Computed values

rhombohedral BaMnS₂O₈ (R3̄) | HSE06 | calculated largest spacing between adjacent energy levels near the Fermi level: 6.308 eV | calculated energy separation between the highest filled and lowest empty states: 6.308 eV | maximum local spin moment: 4.514 μ_B
cubic CaSiO₃ perovskite | DD-PBE0 | calculated largest spacing between adjacent energy levels near the Fermi level: 6.905 eV | calculated energy separation between the highest filled and lowest empty states: 6.905 eV